First-principles data

Compound	Space group	Case	Method	Remark	Result
MgTiPd14	P4/mmm	neutral O in an interstitial position (O_i), 32-atom host supercell	r2SCAN	-	N(E) within ~0.4 eV of E_F 1.011 states/eV per atom
ZrIr2In	P4/mmm	Hf on the Zr site (Hf_Zr), on 1 of 8 sublattice sites	HSEsol	-	N(E) within ~0.4 eV of E_F 0.267 states/eV per atom
La2Sn5	P2/m	K on the La site (K_La) (12-fold site), on 1 of 8 sublattice sites	PBEsol	doubtful	substitution energy 2.43 eV
Co2Pd2Ni	R3m	-	r2SCAN	-	magnetic moment 1.00 μB per atom
Cs2MoOCl5	I4mm	-	r2SCAN+D3(BJ)-ATM	-	maximum site-projected spin moment 0.481 Bohr magnetons
PtInF6	C2/m	-	HSE06+D3(BJ)	-	computed bandgap energy 0.00 eV
Cd4Hg2SeTe5	P3m1	neutral Te vacancy (V_Te) (site 1 of 5), vs. pure elements, 36 atoms/cell	r2SCAN	-	formation energy E_f 1.37 eV
ScGaO3	C2/c	-	MACE-MPA-0 (machine-learned potential)	-	formation energy from the elements -2.87 eV per atom
hexagonal lanthanum(III) bromide	-	(0001) face, 20.0-Å-thick slab	r2SCAN+D4	-	surface energy per unit area 0.40 J/m^2
Ta2Mo2C3	C2/m	-	r2SCAN+D3(BJ)	-	atomic volume 11.8 Å³/atom
TiVC2	P63/mmc	(11-20) face, 7.4-Å-thick slab	r2SCAN	-	magnetic moment 0.16 μB per atom
Zr2N	I41/amd	(001) surface, 4.8 Å film	PBEsol	-	work function φ 2.95 eV